DFT results

Compound, System, Functional, Remark, net atomic charge of the reacting Si in the TS from Bader analysis [e], net atomic charge of the reacting O in the TS from Bader analysis [e]
hydroxylated (101) face of α-cristobalite (SiO₂) bearing 4.9 Q³ silanols per nm², "etch step (*O)3SiF + H2(g) → (*O)2SiHF + *OH (H2 breaking the Si-O back bond), simulation box with 1.63 nm² in-plane area", r²SCAN+rVV10, charges from the smooth valence density, 3.21, -1.53